Ti4Ru5Al in P4/mmm by PET-MAD-S 1.6 (machine-learned potential) -> modulus of rigidity (Hill average) 100.2 GPa, modulus of elasticity (Hill average) 252.1 GPa, C11 387.3 GPa, C12 73.06 GPa, C13 63.09 GPa, C33 389.8 GPa
Pd3Al in Pm-3m by EAM (force field) -> modulus of rigidity (Hill average) 43.30 GPa, modulus of elasticity (Hill average) 118.7 GPa, C11 188.6 GPa, C12 135.0 GPa, C44 59.71 GPa, ν_H 0.371
W2Pd12InGa in I4/mmm by PET-OMat-S (machine-learned potential) -> modulus of rigidity (Hill average) 70.17 GPa, modulus of elasticity (Hill average) 184.9 GPa, max. Γ phonon freq. (computed cell) 222.6 cm⁻¹, E_mix (ref. WPd6In and WPd6Ga, both P4/mmm) 3.153 meV/atom, ν_H 0.318, longitudinal acoustic velocity (polycrystalline average) 4.630 km s⁻¹
CuAu-ordered CuInS2 by PET-OMat-S+D3(BJ) (machine-learned potential) -> modulus of rigidity (Hill average) 24.13 GPa, modulus of elasticity (Hill average) 65.23 GPa, C11 118.9 GPa, C12 39.92 GPa, C13 63.03 GPa, C33 89.46 GPa
Fe2Co3Ni2 in C2/m by EAM (force field) -> modulus of rigidity (Hill average) 55.48 GPa, modulus of elasticity (Hill average) 149.1 GPa, ν_H 0.344, longitudinal acoustic velocity (polycrystalline average) 5.200 km s⁻¹, shear sound speed (polycrystalline) 2.539 km s⁻¹, elastic-constant Debye temperature T_D 379.7 K
Sc4SbS2 in Cmcm by PET-MAD-S 1.6 (machine-learned potential) -> modulus of rigidity (Hill average) 49.79 GPa, modulus of elasticity (Hill average) 125.0 GPa, ν_H 0.255, longitudinal acoustic velocity (polycrystalline average) 5.962 km s⁻¹, shear sound speed (polycrystalline) 3.420 km s⁻¹, elastic-constant Debye temperature T_D 414.1 K
Au9CuAg2 in Cmmm by PET-OMat-S (machine-learned potential) -> modulus of rigidity (Hill average) 14.67 GPa, modulus of elasticity (Hill average) 42.33 GPa, max. Γ phonon freq. (computed cell) 155.8 cm⁻¹, E_mix (ref. Au3Cu and Au3Ag, both P4/mmm) 15.22 meV/atom, ν_H 0.443, longitudinal acoustic velocity (polycrystalline average) 2.966 km s⁻¹
Al5As2Sb3 in R3m by PET-OMAD-S (machine-learned potential) -> modulus of rigidity (Hill average) 28.71 GPa, modulus of elasticity (Hill average) 73.32 GPa, C11 96.39 GPa, C12 34.60 GPa, C13 31.04 GPa, C33 107.3 GPa
Na2SeS in P63mc by SevenNet-0 (machine-learned potential) -> modulus of rigidity (Hill average) 9.15 GPa, modulus of elasticity (Hill average) 23.94 GPa, max. Γ phonon freq. (computed cell) 354.3 cm⁻¹, E_mix (ref. NaSe and NaS, both P63/mmc) 0.412 meV/atom, ν_H 0.308, longitudinal acoustic velocity (polycrystalline average) 3.518 km s⁻¹
Li3MgRh4Zn4 in Cm by PET-MAD-S 1.6 (machine-learned potential) -> modulus of rigidity (Hill average) 39.69 GPa, modulus of elasticity (Hill average) 105.8 GPa, max. Γ phonon freq. (computed cell) 434.3 cm⁻¹, E_mix (ref. MgRhZn and LiRhZn, both Amm2) 14.97 meV/atom, ν_H 0.334, longitudinal acoustic velocity (polycrystalline average) 4.634 km s⁻¹
MgIn2As2 in P63/mmc by PET-OMat-S (machine-learned potential) -> modulus of rigidity (Hill average) 20.19 GPa, modulus of elasticity (Hill average) 52.80 GPa, C11 76.05 GPa, C12 27.26 GPa, C13 29.79 GPa, C33 87.04 GPa
Ni2AgIn in P-3m1 by PET-OMat-S (machine-learned potential) -> modulus of rigidity (Hill average) 40.22 GPa, modulus of elasticity (Hill average) 107.0 GPa, C11 174.8 GPa, C12 87.80 GPa, C13 60.99 GPa, C33 176.1 GPa
Ti3Pd2 in P4/mmm by MACE-MPA-0 (machine-learned potential) -> modulus of rigidity (Hill average) 36.18 GPa, modulus of elasticity (Hill average) 100.4 GPa, C11 187.0 GPa, C12 111.3 GPa, C13 141.9 GPa, C33 181.3 GPa
LaYO3 in R-3 by HSE06 -> modulus of rigidity (Hill average) 51.77 GPa, modulus of elasticity (Hill average) 136.8 GPa, C11 235.1 GPa, C12 123.7 GPa, C13 83.82 GPa, C33 147.4 GPa
Ti2CuAl4 in R3m by PET-MAD-S 1.6 (machine-learned potential) -> modulus of rigidity (Hill average) 29.95 GPa, modulus of elasticity (Hill average) 81.35 GPa, C11 118.3 GPa, C12 87.21 GPa, C13 58.82 GPa, C33 230.2 GPa
ThPt2Si2 in Fmmm by SevenNet-l3i5 (machine-learned potential) -> modulus of rigidity (Hill average) 43.43 GPa, modulus of elasticity (Hill average) 119.1 GPa, C11 197.3 GPa, C12 98.37 GPa, C13 150.5 GPa, C33 248.3 GPa
MgZnTi2O6 in R3 by PET-MAD-S 1.6+D3(BJ) (machine-learned potential) -> modulus of rigidity (Hill average) 80.99 GPa, modulus of elasticity (Hill average) 211.1 GPa, E_mix (ref. ZnTiO3 and MgTiO3, both R-3) -1.957 meV/atom, ν_H 0.303, longitudinal acoustic velocity (polycrystalline average) 7.887 km s⁻¹, shear sound speed (polycrystalline) 4.193 km s⁻¹
LaAg3Zn2 in P63/mmc by PET-OMAD-S (machine-learned potential) -> modulus of rigidity (Hill average) 16.48 GPa, modulus of elasticity (Hill average) 46.08 GPa, C11 107.3 GPa, C12 87.78 GPa, C13 54.85 GPa, C33 85.97 GPa
PtAuAg10 in Cm by EAM (force field) -> modulus of rigidity (Hill average) 33.98 GPa, modulus of elasticity (Hill average) 92.15 GPa, max. Γ phonon freq. (computed cell) 186.0 cm⁻¹, E_mix (ref. AuAg5 and PtAg5, both Amm2) 12.30 meV/atom, ν_H 0.356, longitudinal acoustic velocity (polycrystalline average) 3.537 km s⁻¹
Ti2ZnAl3 in P63/mmc by PET-OMAD-S (machine-learned potential) -> modulus of rigidity (Hill average) 78.64 GPa, modulus of elasticity (Hill average) 191.1 GPa, C11 225.3 GPa, C12 46.84 GPa, C13 61.52 GPa, C33 214.8 GPa
LaBiO2Te in Fmm2 by PBEsol -> modulus of rigidity (Hill average) 34.96 GPa, modulus of elasticity (Hill average) 90.61 GPa, ν_H 0.296, longitudinal acoustic velocity (polycrystalline average) 3.842 km s⁻¹, shear sound speed (polycrystalline) 2.069 km s⁻¹, elastic-constant Debye temperature T_D 250.7 K
HfTiV2N4 in R3m by MACE-MPA-0 (machine-learned potential) -> modulus of rigidity (Hill average) 119.4 GPa, modulus of elasticity (Hill average) 308.6 GPa, C11 381.9 GPa, C12 152.6 GPa, C13 189.8 GPa, C33 402.0 GPa
Ni5PdFe2 in I4/mmm by PET-OMat-S (machine-learned potential) -> modulus of rigidity (Hill average) 88.71 GPa, modulus of elasticity (Hill average) 225.5 GPa, max. Γ phonon freq. (computed cell) 297.8 cm⁻¹, E_mix (ref. Ni3Fe and Pd3Fe, both Pm-3m) 33.92 meV/atom, ν_H 0.271, longitudinal acoustic velocity (polycrystalline average) 5.576 km s⁻¹
Pt4NiAg in P4/mmm by EAM (force field) -> modulus of rigidity (Hill average) 54.33 GPa, modulus of elasticity (Hill average) 149.2 GPa, C11 331.0 GPa, C12 159.3 GPa, C13 171.8 GPa, C33 189.7 GPa